| compound | system | method | remark | result |
|---|---|---|---|---|
| thermal ALD of MoSi₂ by sequential MoOCl₄ and then SiH₃Cl exposures on Mo/Si-terminated tetragonal-phase MoSi₂(110) | doses: 10 Pa for 2 s then 100 Pa for 10 s, with 5 s purges | a mean-field microkinetic model on optB88-vdW//rev-vdW-DF2 (worse than guessing on published processes) | this model missed its lab check; some by-products' volatility is assumed; no growth of MoSi2, with solid SiO2 favoured; that may be false, as this functional puts deposition too far uphill | net Mo growth per cycle (100 °C) 0.00 atoms/nm²; net Si growth per cycle (100 °C) 0.00 atoms/nm²; net Mo growth per cycle (200 °C) 0.00 atoms/nm²; net Si growth per cycle (200 °C) 0.00 atoms/nm²; net Mo growth per cycle (300 °C) 0.00 atoms/nm²; net Si growth per cycle (300 °C) 0.00 atoms/nm² |
| Mo(N(CH₃)₂)4/H₂ thermal ALD process for Mo on Mo(111) | doses: 10 Pa for 2 s then 100 Pa for 10 s, with 5 s purges | a mean-field microkinetic model on rev-vdW-DF2 (worse than guessing on published processes) | this model missed its lab check; the model has no sink for the precursor's carbon, so any that stays limits growth; saturation is unsure, as dense layers rebuild the surface; no growth of Mo, with solid Mo2C favoured; that may be false, as this functional puts deposition too far uphill | net Mo growth per cycle (400 °C) 0.13 atoms/nm² |
| thermal atomic layer deposition of Mo₅Si₃ on the silicon-terminated (110) surface of Mo₅Si₃ from Mo(N(CH₃)₂)4 followed by Si₂H₆ | doses: 10 Pa for 2 s then 100 Pa for 10 s, with 5 s purges | a mean-field microkinetic model on r2SCAN+rVV10//rev-vdW-DF2 (worse than guessing on published processes) | this model missed its lab check; growth from the precursor alone may be false; the model has no sink for the precursor's carbon, so any that stays limits growth; saturation is unsure, as dense layers rebuild the surface; no growth of Mo5Si3, with solid SiC favoured; that may be false, as this functional puts deposition too far uphill | net Mo growth per cycle (200 °C) 0.095 atoms/nm²; net Si growth per cycle (200 °C) 0.19 atoms/nm² |
| MoF₆/N₂H₄ thermal ALD of Mo₂N on Mo/N-terminated β-Mo₂N(001) | doses: 10 Pa for 2 s then 100 Pa for 10 s, with 5 s purges | a mean-field microkinetic model on rev-vdW-DF2 (worse than guessing on published processes) | this model missed its lab check; the model lacks some of a nitride's states, so a lack of growth may be false; saturation is unsure, as dense layers rebuild the surface; no growth of Mo2N; that may be false, as this functional puts deposition too far uphill | net Mo growth per cycle (400 °C) 0.00 atoms/nm²; net N growth per cycle (400 °C) 0.00 atoms/nm² |